DFT results

RPBE//rev-vdW-DF2 predicts that the reaction Mo((CH3)3CN)2(N(CH3)2)* → Mo((CH3)3CN)(N(CH3)2)* + (CH3)3CN* on Mo(321) has an activation energy from the adsorbed reactant of 0.64 eV.

r2SCAN with half a core hole gives an O atom (neighbours Zn at 1.89 Å (which has 4 O), Zn at 1.95 Å (5 O), In at 2.02 Å (5 O); 3.09 Å from the defect) at an O vacancy (charge +2; the missing O was bonded to 1 In, 1 Ga and 2 Zn; nearest metals In at 2.4 Å, Zn at 2.4 Å, Ga at 2.6 Å, Zn at 3.0 Å and Zn at 3.2 Å) in a-InGaZnO4 cooled at a rate of 270 × 10¹² K/s (remark: such values missed their lab check; a learned potential made the glass) a shift in the O K-edge absorption threshold with respect to the same atom without the defect of -0.41 eV and an O K-edge absorption centroid shift relative to the same atom without the defect of -0.25 eV.

r2SCAN+rVV10 predicts that the reaction [C4H9S]* + MoCl5 → Cl* + [C4H9S]MoCl4 at a full inhibitor layer of butanethiol (bound by BuSH + OH* → C4H9S* + H2O; 4.1 per nm²), less one molecule per cell, on OH-terminated a-MoO3 (4.1 OH/nm²) as a model for molybdenum native oxide (surface cell area 1.46 nm²) (remark: not checked against measurements; one patch of a glass that a learned potential made) has an apparent activation energy relative to the separated reactants of -0.21 eV and an activation energy E_a referenced to the adsorbed state of 0.66 eV.

transition-state theory on HSE06-D3(BJ)//r2SCAN+rVV10 gives the etch step (*N)2(*NH)Si(NH2) + HF(g) → (*N)(*NH)SiF(NH2) + *NH (HF breaking the Si-N back bond (to *N), with a neighbouring group of the surface as the proton's relay) on β-Si3N4(0001) with 6.0 NH2 and 6.0 NH per nm² (1.50 nm² cell) (remark: r2SCAN+rVV10 missed its lab check on barriers) a log10 of the reaction rate per free site (s⁻¹) from the gas at 1 Torr and 250 °C of -11.7, a log10 of the reaction rate per free site (s⁻¹) from the gas at 1 Torr and 600 °C of -6.1, a log10 k_ads→TS (s⁻¹) at 25 °C, adsorbed state as reactant of -23.5, a log10 k_ads→TS (s⁻¹) at 250 °C, adsorbed state as reactant of -8.1 and a log10 k_ads→TS (s⁻¹) at 600 °C, adsorbed state as reactant of 0.1.

DFT-r2SCAN predicts that a Zn atom (bonded to 4 O at 1.90 to 2.18 Å) in amorphous indium-zinc oxide (1:3 In:Zn) (melt-quench model no. 3, without defects) (remark: such values missed their lab check; a learned potential made the glass) has a QCC C_Q for Zn-67 of 27.9 MHz and a quadrupole asymmetry parameter η of 0.38.

ωB97M-V//r2SCAN+rVV10 gives Mo(C6H6)2 adsorbed on a full inhibitor layer of bis(dimethylamino)dimethylsilane (bound by SiMe2(NMe2)2 + H* → SiC4H12N* + C2H7N; 2.1 per nm²) on a-SiO2 with a surface OH coverage of 4.1 per nm² (surface cell area 1.45 nm²) (remark: not checked against measurements; a structure isn't fully relaxed; one patch of a glass that a learned potential made; the slab has a lower form) a non-dissociative adsorption energy (negative if bound) of -0.83 eV.

r2SCAN + Boltzmann transport with a constant mean free path gives Pd5TlSe (space group P4/mmm) (crystal structure from r2SCAN) (remark: this method missed its lab check) an apparent carrier conc. n_Hall at 295 K (from magnitude of avg. R_H) of 1.65 ×10²² cm⁻³ and a Hall-effect mobility at 295 K per nm of carrier mean free path of 1.95 cm² V⁻¹ s⁻¹.

LDA on r2SCAN+rVV10 geometries predicts that a freestanding (101)-oriented Hf0.5Zr0.5O2 thin film 8 cation layers thick, cut from the ferroelectric orthorhombic Pca2_1 phase (c-axis polarization, alternating hafnium and zirconium planes, H2O uptake of 3 per 37 Å² per side) (remark: not checked against measurements) has an energy of the uncleaved crystal above the bulk monoclinic phase (space group P21/c) of 43.3 meV per cation.

DFT-PBEsol gives rutile TiO2 ((101) film clamped to the lattice of MoO2, space group P1, the ideal rutile cell's axes) (remark: the same calculation in PBEsol on the r2SCAN+rVV10 structure missed its lab check) a high-frequency dielectric constant along a of 6.20, an ε_∞ (E ∥ b) of 6.45 and an ε_∞ along c of 8.29.

r2SCAN+rVV10 gives the etch step (*Ge)2(*GeCl)SiCl + HCl(g) → (*Ge)(*GeCl)SiCl2 + *GeH (HCl breaking the Si-Ge back bond) on Si0.5Ge0.5(100)(2×1) with two Cl per dimer (one on each atom) (Si site, starting coordination 1 Cl (2.04 Å) + 3 Ge (2.38, 2.39, 2.46 Å), rupture of the 2.38 Å bond, lateral cell area 1.22 nm²) (remark: its k-points omit Γ, so the gap may be too wide; one random arrangement of the alloy) a highest occupied level of the slab relative to the vacuum level before reaction of -6.31 eV and a pre-reaction lowest unoccupied energy level of the slab with respect to vacuum of -4.82 eV.

r2SCAN on r2SCAN+rVV10 geometries predicts that one Ar atom in a-HfO2 (lowest-energy solute site in one amorphous cell, centred 1.68 Å from the nearest atom of the solute-free host, minimum solute–host separation r(Ar–O) = 2.62 Å) (remark: not checked against measurements; a learned potential made the glass; bonds of the glass change) has a binding energy of the dissolved species in the host (free gas as zero, negative if bound) of 1.95 eV.

DFT-HSE06 gives an O atom (bonded to 2 Si at 1.61 to 1.68 Å with an angle of 131°; 3.1 Å from the defect's centre; 1.4 Å into the amorphous SiO2 from the interface) at a Si dangling bond (backed by three Si, a centre of the Pb family) (charge -1; 0.7 Å into the Si from the interface) in a stack of SiO2 on Si(001) under 1.5% biaxial tension (remark: one small model of the interface) a ground-state intrinsic atomic orbital charge q_IAO of O of -0.92 e.

rev-vdW-DF2 predicts that an ordered monolayer of the alkyne C14H26 (R-C≡CH → RCC* + ½ H2, R = dodecyl) on bare Ru(0001) (5.29 molecules per nm², 1 per cell) (remark: not checked against measurements) has an energy of reaction per attached molecule starting from the unfunctionalised substrate and the gas (negative if downhill) of -3.37 eV, a grafting energy per unit area from the vapour onto the ungrafted surface (negative = favourable) of -17.8 eV/nm² and a substrate work function before coating of 5.35 eV.

DFT-r2SCAN gives a freestanding nanowire (growth direction [111], diameter 0.49 nm) of tantalum metal (space group Im-3m) (3 atoms per unit cell) (remark: magnetic here, unlike the bulk, perhaps spuriously; functionals differ widely on its moments; another spin state competes) a max. site magnetic moment of 0.24 μ_B, a minimum local magnetic moment (negative if antiparallel to the largest) of 0.04 μ_B and a summed site magnetic moments Σm_i per 3-atom cell of 0.32 μ_B.

ωB97X-D3(BJ) predicts that gaseous MoHF⁺ (quartet, cation of: fluorohydridomolybdenum) has a vibrational wavenumber in the harmonic approximation (mode 1 out of 3, lowest first) of 581 1/cm, a vibrational wavenumber in the harmonic approximation (mode 2 out of 3, lowest first) of 777 1/cm and a vibrational wavenumber in the harmonic approximation (mode 3 out of 3, lowest first) of 2034 1/cm.

detailed balance with unit sticking on rev-vdW-DF2 predicts that Cl adatom on Al/Ir-terminated IrAl(110) (remark: this method missed its lab check on binding energies) has a log10(k_des/s⁻¹) at 200 °C of -20.7, a log10(k_des/s⁻¹) at 300 °C of -14.7 and a log10(k_des/s⁻¹) at 400 °C of -10.4.

PBE0-D3(BJ)//ωB97X-D3(BJ) predicts that the gas-phase dissociative electron attachment e⁻ + SeMe(SiH3) → SeMe + SiH3⁻ (remark: not checked against measurements) has a thermochemical reaction threshold ΔE(0 K) of 1.75 eV.

r2SCAN on HSE06 geometries gives the N_{Si}–Au_{Si} center in diamond cubic elemental silicon (charge 0, spin 1, about C3v symmetry, nucleus: Si with 3 Si at 2.34 Å and 1 Au at 2.41 Å, 2.41 Å from the atom with the most spin, mean of 3 alike) (remark: the ground state is unsure) a Voronoi spin population of the atom of 0.251 electrons.

harmonic transition-state theory on optB88-vdW//rev-vdW-DF2 predicts that the reaction CH3N(CH2)CHO* → CH3NCHO* + CH2* on Cu(111) (remark: the same calculation in rev-vdW-DF2 missed its lab check on barriers) has a log10 of the forward rate coefficient in s⁻¹ at 200 °C of 0.5, a log10 of the forward rate coefficient in s⁻¹ at 300 °C of 2.7, a log10 of the forward rate coefficient in s⁻¹ at 400 °C of 4.2 and a log10 of the reverse rate coefficient in s⁻¹ per surface site at 300 °C, for unit coverages of the reacting species of 4.7.

RPBE ΔSCF on r2SCAN+rVV10 geometries gives a C atom (bonded to H, C and N; 4.3 Å above the adsorbate-free surface's top heavy atom) of intact adsorbed imidazole on bare TiN(100) surface (adsorbed at an areal density of 0.86/nm²) (remark: its lab check passed, but had no case like this; the hole is probably overscreened in this small cell; a charge-transfer final state, so the main line may lie higher) a C 1s binding energy (referenced to the Fermi level, calibrated to one measured line) of 286.42 eV.

DFT-r2SCAN gives wurtzite AlN with O on 6.25% of the anion sites and compensating vacancies on 2.08% of the cation sites ((0001) film at +2% biaxial strain, Al47N45O3 cell) (remark: not checked against measurements) a static dielectric constant perpendicular to c at fixed strain of 7.91 and a c-axis static dielectric constant, strain-clamped of 9.79.

ωB97M-V//ωB97X-D3(BJ) gives gas-phase cleavage of HOCH2CH2OH⁺ into CH2CH2OH and OH with charge retention on OH (parent molecule: ethylene glycol) (remark: not checked against measurements) a dissociation energy D_0 of 7.52 eV.

r2SCAN+rVV10 predicts that EtSH adsorbed on bare Al(111) (coverage 0.91 per nm², intact) (remark: some Bader basins are ill defined) has a net charge of the adsorbed species by Bader partitioning of -0.09 e.

r2SCAN+rVV10 gives one Li atom on free-standing monolayer 1T-PtS2 with one S vacancy in the upper face (where it lands from below) (remark: this method missed its lab check) a z − z_mid, with z_mid the mid-plane of the sheet of -2.56 Å.